DFT results

## hydroxylated (101) surface of α-cristobalite SiO2, 4.9 OH nm⁻², all single silanols, reaction O-Mo(NtBu)2(NMe2)* + H2O → O-Mo(NtBu)(NHtBu)(NMe2)(OH)* (addition across a double bond; following O-H* + Mo(NtBu)2(NMe2)2 → O-Mo(NtBu)2(NMe2)* + HNMe2; the grafted Mo is bonded to one O of the surface), A = 1.63 nm² per surface cell
RPBE//r2SCAN+rVV10 results
remark: not checked against measurements
binding energy before reaction (negative if bound): 0.13 eV
ΔE_rxn from the separated reactants to the product: 1.11 eV
energy of reaction from isolated reactants to product, at the best site identified: 0.44 eV

## Si(001)-2×1, clean, simulated with four surface dimers per cell, reaction SiH3CH3(g) → SiH2CH3* + H* (dissociative adsorption) at the two atoms of one dimer (bare Si and bare Si), A = 1.18 nm² per surface cell
RPBE//r2SCAN+rVV10 results
remark: not checked against measurements
binding energy before reaction (negative if bound): 0.08 eV
ΔE_rxn from the separated reactants to the product: -1.66 eV

## Si0.5Ge0.5(100) 2×1 with a single Cl bonded to each dimer atom, etch step (*Si)SiCl3 + HCl(g) → *SiH + SiCl4(g) (HCl breaking the last Si-Si back bond; once the site has reacted with 2 HCl), surface area of 1.22 nm² per cell
RPBE//r2SCAN+rVV10 results
remark: not checked against measurements; includes the strain of a crowded layer; one random arrangement of the alloy
initial-state adsorption energy E_ads (negative values indicate binding): 0.08 eV
ΔE_rxn (separated reactants → separated products): -2.75 eV
ΔE_rxn (separated reactants → adsorbed products, before desorption): -2.41 eV
desorption energy (E_des) of the gas-phase product: -0.34 eV